Calculated properties

(001)-oriented anatase TiO2 after surface hydroxylation (4.7 × 10¹⁴ terminal OH groups/cm²), surface Ti atom (bonded to 5 O, and to O of the adsorbate; 1.5 Å below the adsorbate-free surface's top heavy atom) beside the adsorbed product of the step O-Ti(OEt)3* + H2O → O-Ti(OH)(OEt)2* + EtOH (earlier: Ti(OEt)4 monomer binds at O-H and loses OEt as EtOH), coverage = 0.78/nm2 | HSE06 ΔSCF on r2SCAN+rVV10 geometries (remark: its lab check passed, but had no case like this; the real surface's full reconstruction is left out; the product may have lower forms; less sure for a transition metal in a compound) | EB(Ti 2p3/2) − EB(substrate Ti 2p3/2): -0.16 eV